Computed values

| compound | case | functional | remark | core-level Ru 3d5/2 binding energy (from the Fermi level, calibrated to one measured line) [eV] | core-level Ru 3d5/2 binding-energy shift (relative to the substrate's own line) [eV] |
|---|---|---|---|---|---|
| bare Ru(0001) slab | surface Ru atom (bonded to 9 Ru, and to 2 O of the adsorbate; 0.1 Å above the adsorbate-free surface's top heavy atom; one of 2 alike) beside reacted O3 (split into 3 × O (on Ru)), coverage 0.99 per nm² | RPBE ΔSCF on r2SCAN+rVV10 geometries | other products may be lower | 280.24 | 0.24 |